| crystal | space group | system | theory | result | lab value |
|---|---|---|---|---|---|
| Bi2CaO6 | P-31m, #162 | - | PBEsol, with HSE06's band energies | acoustic-phonon resistivity share ρ_ac/ρ for electrons (nearest 5%) 0.00 %; electron momentum relaxation time 27 fs; electron mobility along the highest-mobility axis (full matrix elements) 140 cm²/Vs; magnitude of the Seebeck coefficient at an electron concentration of 10¹⁸ cm⁻³ in that model 320 μV K⁻¹; HSE06 electron DOS effective mass 0.38 mₑ; electron mobility perpendicular to the c axis in a tetragonal, trigonal or hexagonal crystal 140 cm²/Vs | - |
| ZnMgO2 | Pna21, #33 | - | HSE06 | low-frequency dielectric constant 6.9 | - |
| K2SiAs2 | Ibam | - | HSE06 | HSE06 BTE lattice thermal conductivity κ_L in the best-conducting direction at room temperature 2.51 W/(m K) | - |
| V2AuS4 | Imm2, #44 | - | r²SCAN | heat of formation -0.90 eV per atom | - |
| InAgS2 | Pna21, #33 | - | r2SCAN+rVV10 | G 14 GPa; Young modulus 38 GPa | - |
| SnHgAg2TeSe3 | P1, #1 | carriers: holes, per-atom: 0.1 | r²SCAN | SC transition temperature (r2SCAN, hole-doped, 0.1 h⁺/atom) 0.2 K; anisotropic T_c at a doping of 0.1 holes per atom (r2SCAN) 0.2 K; r2SCAN electron-phonon coupling constant λ at a doping of 0.1 holes per atom 0.39; logarithmic average phonon frequency ω_log at 0.1 holes per atom in r2SCAN 6.0 meV | - |
| tri-α-PbO2-type Ta2ZnO6 | - | - | r2SCANh | low-frequency dielectric constant 38.5 | static permittivity 37.6 (ceramic, microwave frequency) |
| ScSbS3 | P21/m | - | HSE06+D3 | heat of formation -1.21 eV per atom | - |